{"formula": "ZrGeF₆", "sg": "Cmme, no. 67", "xc": "HSE06", "computed monolayer band gap [eV]": 6.05}
{"formula": "C₈H₈CuN₆O₄", "sg": "P2₁/c, no. 14", "xc": "HSE06", "computed monolayer band gap [eV]": 2.49}